Calculated properties

## MnKBr3 (space group No. 62)
r2SCAN results
volume: 29.1 Å³ per atom